## Si on Ta's site in a stack of amorphous Ta2O5 between TiN(001) electrodes with 5.2 more O per nm², 2.7 Å from the electrode's outer plane at interface 1, at a site bonded to 1 N + 6 O, 8.6×10¹³ per cm²
DFT (PBEsol) results
remark: one site in one model; not checked against measurements
formation energy at the electrode's Fermi level (against Si and bcc Ta): 1.70 eV

## Si on Hf's site in a stack of amorphous HfO2 between TiN(001) electrodes, 3.1 Å from the electrode's outer plane at interface 1, in amorphous HfO2, site bonded to 1 N + 5 O, 8.6×10¹³ cm⁻²
DFT (PBEsol) results
remark: one site in one model; the defect moves or rebonds away from this site; includes a wider rearrangement of the stack; not checked against measurements
defect formation energy at the Fermi level of the electrode, relative to Si and hcp Hf: 2.87 eV